{"compound": "cleavage of the Si-N bond in SiH(OH)₂-NHSiH₃ (Si3N4 cluster model) by aqueous F⁻ in the presence of NH₄⁺", "system": "3 additional explicit water molecules, 1 M preassociated etchant, associative pathway", "method": "r2SCAN-D4/SMD//B3LYP-D4", "remark": "this method missed its lab check", "Gibbs free energy of the product complex relative to the separated reactants at 25 °C [kJ/mol]": -17.7}
{"compound": "Si–N bond scission by N(CH₃)₄⁺/OH⁻ in water for the Si(NH₂)(OH)₂-NHSiH₃ cluster model of silicon nitride", "system": "3 additional explicit water molecules, 1 M preassociated etchant, associative pathway", "method": "PBE0-D3(BJ)/SMD//B3LYP-D4", "remark": "this method missed its lab check", "Gibbs free energy of the product complex relative to the separated reactants at 25 °C [kJ/mol]": -37.9}
{"compound": "aqueous cleavage of the Sn-O bond of Sn(CH3)(OH)2-OSn(OH)2CH3 (a cluster model of a tin-oxo resist) by H2O2 (keeping its O-O bond)", "system": "extra explicit waters: 3, etchant: 1 M, path: new group binds to the metal first", "method": "ωB97M-V/SMD//B3LYP-D4", "remark": "this method missed its lab check; includes the metal's uptake of water; the metal may hold too few waters; forms with a further bridge, which can be much lower, were left out", "Gibbs free energy of the product complex relative to the separated reactants at 25 °C [kJ/mol]": -3.3}
{"compound": "cleavage of the Si-N bond in Si(OH)₃-NHSi(OH)₃ (Si3N4 cluster model) by aqueous F⁻ in the presence of NH₄⁺", "system": "3 additional explicit water molecules, 1 M preassociated etchant, associative pathway", "method": "ωB97M-V/SMD//B3LYP-D4", "remark": "this method missed its lab check", "Gibbs free energy of the product complex relative to the separated reactants at 25 °C [kJ/mol]": -21.6}
{"compound": "aqueous cleavage of the Si-N bond of Si(OPO(OH)2)(OH)2-NHSiH3 (a cluster model of nitride in phosphoric acid) by two HF", "system": "3 additional explicit water molecules, 1 M preassociated etchant, associative pathway", "method": "LC-ωPBE-D3(BJ)/SMD//B3LYP-D4", "remark": "this method missed its lab check", "Gibbs free energy of the product complex relative to the separated reactants at 25 °C [kJ/mol]": -85.3}
{"compound": "rupture of the Zr–N bond of Zr(OH)₃-NHZr(OH)₃ (a molecular model of the oxidised surface of zirconium nitride) by the HF₂⁻ anion in water", "system": "extra explicit waters: 3, etchant: 1 M, path: new group binds to the metal first", "method": "ωB97M-V/SMD//B3LYP-D4", "remark": "this method missed its lab check; includes the metal's uptake of water; the metal may hold too few waters; forms with a further bridge, which can be much lower, were left out", "Gibbs free energy of the product complex relative to the separated reactants at 25 °C [kJ/mol]": -281.4}
{"compound": "the aqueous cleavage of the Ta-O bond of TaO(OH)2-OTaO(OH)2 (a cluster model of Ta2O5) by H3PO4", "system": "6 further explicit waters, etchant at 1 mol/L, a path on which the metal first binds the new group", "method": "LC-ωPBE-D3(BJ)/SMD//B3LYP-D4", "remark": "this method missed its lab check; includes the metal's uptake of water; the metal may hold too few waters; forms with a further bridge, which can be much lower, were left out", "Gibbs free energy of the product complex relative to the separated reactants at 25 °C [kJ/mol]": -108.0}
{"compound": "the aqueous cleavage of the Si-O bond of SiF3-OHf(OH)3 (a cluster model of a silicate of Hf) by acid hydrolysis with H3O⁺", "system": "3 further explicit waters, etchant at 1 mol/L, associative path", "method": "LC-ωPBE-D3(BJ)/SMD//B3LYP-D4", "remark": "this method missed its lab check; includes the metal's uptake of water; the metal may hold too few waters; forms with a further bridge, which can be much lower, were left out", "Gibbs free energy of the product complex relative to the separated reactants at 25 °C [kJ/mol]": -36.8}
{"compound": "HF₂⁻-mediated Ga–N bond scission in the GaN model cluster GaCl₂(H₂O)-NHGa(OH)₂(H₂O) in water", "system": "extra explicit waters: 3, etchant: 1 M, path: new group binds to the metal first", "method": "r2SCAN-D4/SMD//B3LYP-D4", "remark": "this method missed its lab check; includes the metal's uptake of water; the metal may hold too few waters; forms with a further bridge, which can be much lower, were left out", "Gibbs free energy of the product complex relative to the separated reactants at 25 °C [kJ/mol]": -48.6}
{"compound": "aqueous cleavage of the Si-O bond of Si(CH₂NH₂)(OH)₂-OSiH₃ (a cluster model of a low-k film or a silane's monolayer) by water (helped by H₃PO₄)", "system": "associative pathway, 3 additional explicit waters, etchant concentration 1 mol/L", "method": "ωB97M-V/SMD//B3LYP-D4", "remark": "this method missed its lab check", "Gibbs free energy of the product complex relative to the separated reactants at 25 °C [kJ/mol]": -11.7}
{"compound": "Si-N cleavage reaction in silicon nitride wet etching by aqueous H₂PO₄⁻ (model cluster Si(NH₂)(OH)₂-NH₂)", "system": "associative pathway, 3 additional explicit waters, etchant concentration 1 mol/L", "method": "ωB97M-V/SMD//B3LYP-D4", "remark": "this method missed its lab check", "Gibbs free energy of the product complex relative to the separated reactants at 25 °C [kJ/mol]": -69.9}
{"compound": "the aqueous cleavage of the Ge-O bond of Ge(GeH3)3-OH (a cluster model of germanium) by F⁻", "system": "3 further explicit waters, etchant at 1 mol/L, associative path", "method": "r2SCAN-D4/SMD//B3LYP-D4", "remark": "this method missed its lab check", "Gibbs free energy of the product complex relative to the separated reactants at 25 °C [kJ/mol]": 73.0}
{"compound": "the aqueous oxidation of the Si-Ge bond of SiH2(OH)-GeH3 (a cluster model of SiGe) by H2O2 with F⁻", "system": "3 further explicit waters, etchant at 1 mol/L, its parts already together, multistep oxidation", "method": "r2SCAN-D4/SMD//B3LYP-D4", "remark": "this method missed its lab check", "Gibbs free energy of the product complex relative to the separated reactants at 25 °C [kJ/mol]": -440.7}
{"compound": "aqueous cleavage of the Sn-O bond of Sn(OH)3-OZn(OH)(H2O)2 (a cluster model of an oxide of In, Ga, Zn or Sn, such as IGZO or ITO) by water", "system": "extra explicit H2O: 3, medium: pure water, reaction: hydrolysis", "method": "PBE0-D3(BJ)/SMD//B3LYP-D4", "remark": "this method missed its lab check; includes the metal's uptake of water; the metal may hold too few waters; forms with a further bridge, which can be much lower, were left out", "Gibbs free energy of the product complex relative to the separated reactants at 25 °C [kJ/mol]": -68.9}
{"compound": "reaction of HF with SiF₃–N(CH₃)₂ (model compound for SiCN) that cleaves the Si–N linkage in aqueous solution", "system": "associative pathway, 3 additional explicit waters, etchant concentration 1 mol/L", "method": "DLPNO-CCSD(T)/CBS//B3LYP-D4 plus ωB97M-V/SMD solvation", "remark": "this method missed its lab check", "Gibbs free energy of the product complex relative to the separated reactants at 25 °C [kJ/mol]": -119.3}
{"compound": "HF₂⁻-mediated Hf–O bond scission in the HfO₂ model cluster Hf(OH)₃-OHf(OH)₃ in water", "system": "extra explicit waters: 3, etchant: 1 M, path: new group binds to the metal first", "method": "ωB97M-V/SMD//B3LYP-D4", "remark": "this method missed its lab check; includes the metal's uptake of water; the metal may hold too few waters; forms with a further bridge, which can be much lower, were left out", "Gibbs free energy of the product complex relative to the separated reactants at 25 °C [kJ/mol]": -164.9}
{"compound": "oxidation of the Zn–Te bond in the ZnTe cluster model Zn(OH)(H₂O)₂-TeH by Br₂ in aqueous solution", "system": "stepwise oxidative pathway, 1 M etchant, 3 added explicit waters", "method": "ωB97M-V/C-PCM//B3LYP-D4", "remark": "this method missed its lab check; a structure keeps a stray imaginary mode; includes the metal's uptake of water; the metal may hold too few waters", "Gibbs free energy of the product complex relative to the separated reactants at 25 °C [kJ/mol]": -205.9}
{"compound": "aqueous cleavage of the Si-O bond of SiH(SiH3)2-OH (a cluster model of silicon) by F⁻", "system": "associative pathway, 3 additional explicit waters, etchant concentration 1 mol/L", "method": "r2SCAN-D4/SMD//B3LYP-D4", "remark": "this method missed its lab check", "Gibbs free energy of the product complex relative to the separated reactants at 25 °C [kJ/mol]": 83.4}
{"compound": "the aqueous cleavage of the Si-O bond of Si(OH)3-OSi(OSiH3)3 (a cluster model of SiO2) by H3PO4", "system": "3 further explicit waters, etchant at 1 mol/L, associative path", "method": "ωB97M-V/C-PCM//B3LYP-D4", "remark": "this method missed its lab check", "Gibbs free energy of the product complex relative to the separated reactants at 25 °C [kJ/mol]": 32.7}
{"compound": "the aqueous cleavage of the Ge-O bond of Ge(OH)3-OSiH3 (a cluster model of SiGe's oxide) by HF", "system": "4 further explicit waters, etchant at 1 mol/L, associative path", "method": "r2SCAN-D4/SMD//B3LYP-D4", "remark": "this method missed its lab check", "Gibbs free energy of the product complex relative to the separated reactants at 25 °C [kJ/mol]": 15.5}
{"compound": "the aqueous cleavage of the Si-Ge bond of Si(GeH3)(OH)2-GeH3 (a cluster model of SiGe) by HF2⁻", "system": "4 further explicit waters, etchant at 1 mol/L, associative path", "method": "PBE0-D3(BJ)/SMD//B3LYP-D4", "remark": "this method missed its lab check", "Gibbs free energy of the product complex relative to the separated reactants at 25 °C [kJ/mol]": -71.9}
{"compound": "reaction of H₃PO₄ with Ga(OH)₂(H₂O)–AsH₂ (model compound for GaAs) that cleaves the Ga–As linkage in aqueous solution", "system": "extra explicit waters: 3, etchant: 1 M, path: new group binds to the metal first", "method": "ωB97M-V/C-PCM//B3LYP-D4", "remark": "this method missed its lab check; includes the metal's uptake of water; the metal may hold too few waters", "Gibbs free energy of the product complex relative to the separated reactants at 25 °C [kJ/mol]": -8.9}
{"compound": "cleavage of the Si-N bond in Si(NH₂)₃-NH₂ (a Si3N4 model cluster) by aqueous F⁻", "system": "microsolvated with 1 extra H2O, 1 mol·L⁻¹ etchant, associative (via adduct)", "method": "PBE0-D3(BJ)/SMD//B3LYP-D4", "remark": "this method missed its lab check; with so few waters the separated reactants lie too high, so the etchant seems too reactive", "Gibbs free energy of the product complex relative to the separated reactants at 25 °C [kJ/mol]": -9.1}
{"compound": "reaction of H₃PO₄ with InCl₂(H₂O)–SbH₂ (model compound for InSb) that cleaves the In–Sb linkage in aqueous solution", "system": "extra explicit waters: 3, etchant: 1 M, path: new group binds to the metal first", "method": "ωB97M-V/SMD//B3LYP-D4", "remark": "this method missed its lab check; includes the metal's uptake of water; the metal may hold too few waters", "Gibbs free energy of the product complex relative to the separated reactants at 25 °C [kJ/mol]": 30.0}
{"compound": "the aqueous cleavage of the Si-O bond of Si(OH)3-OPO(OH)2 (a cluster model of phosphosilicate glass) by H3PO4", "system": "3 further explicit waters, etchant at 1 mol/L, associative path", "method": "r2SCAN-D4/SMD//B3LYP-D4", "remark": "this method missed its lab check", "Gibbs free energy of the product complex relative to the separated reactants at 25 °C [kJ/mol]": -27.0}
{"compound": "reaction of HCl with Ge(OH)–OGeOH (model compound for GeO) that cleaves the Ge–O linkage in aqueous solution", "system": "3 additional explicit water molecules, 1 M preassociated etchant, associative pathway", "method": "LC-ωPBE-D3(BJ)/SMD//B3LYP-D4", "remark": "this method missed its lab check", "Gibbs free energy of the product complex relative to the separated reactants at 25 °C [kJ/mol]": -34.1}
{"compound": "the aqueous cleavage of the Mo-O bond of MoO2(OH)-OMoO2OH (a cluster model of MoO3) by HF2⁻", "system": "3 further explicit waters, etchant at 1 mol/L, a path on which the metal first binds the new group", "method": "PBE0-D3(BJ)/SMD//B3LYP-D4", "remark": "this method missed its lab check; includes the metal's uptake of water; the metal may hold too few waters; forms with a further bridge, which can be much lower, were left out", "Gibbs free energy of the product complex relative to the separated reactants at 25 °C [kJ/mol]": -27.6}
{"compound": "the aqueous cleavage of the Ge-Ge bond of Ge(OH)F2-GeH3 (a cluster model of germanium) by F⁻", "system": "3 further explicit waters, etchant at 1 mol/L, associative path", "method": "r2SCAN-D4/SMD//B3LYP-D4", "remark": "this method missed its lab check", "Gibbs free energy of the product complex relative to the separated reactants at 25 °C [kJ/mol]": -12.9}
{"compound": "Si–Si bond scission in SiH₃-SiH₃ (Si cluster model) by aqueous OH⁻", "system": "associative pathway, 4 additional explicit waters, etchant concentration 1 mol/L", "method": "PBE0-D3(BJ)/SMD//B3LYP-D4", "remark": "this method missed its lab check", "Gibbs free energy of the product complex relative to the separated reactants at 25 °C [kJ/mol]": -61.8}
{"compound": "the aqueous cleavage of the Si-Si bond of SiH(OH)2-SiH3 (a cluster model of silicon) by water (helped by NH3)", "system": "3 further explicit waters, etchant at 1 mol/L, associative path", "method": "ωB97M-V/C-PCM//B3LYP-D4", "remark": "this method missed its lab check", "Gibbs free energy of the product complex relative to the separated reactants at 25 °C [kJ/mol]": -94.2}
{"compound": "hydrated OH⁻ cleaving the Ge-Ge bond of Ge(OGeH₃)₂(GeH₃)-GeH₃, a cluster model of Ge under its native oxide", "system": "associative pathway, 3 additional explicit waters, etchant concentration 1 mol/L", "method": "ωB97M-V/SMD//B3LYP-D4", "remark": "this method missed its lab check", "Gibbs free energy of the product complex relative to the separated reactants at 25 °C [kJ/mol]": -2.0}
{"compound": "the aqueous cleavage of the Sn-O bond of Sn(OH)3-OIn(OH)2(H2O) (a cluster model of an oxide of In, Ga, Zn or Sn, such as IGZO or ITO) by OH⁻", "system": "3 further explicit waters, etchant at 1 mol/L, hydrolysis", "method": "ωB97M-V/C-PCM//B3LYP-D4", "remark": "this method missed its lab check; includes the metal's uptake of water; the metal may hold too few waters; forms with a further bridge, which can be much lower, were left out", "Gibbs free energy of the product complex relative to the separated reactants at 25 °C [kJ/mol]": -120.2}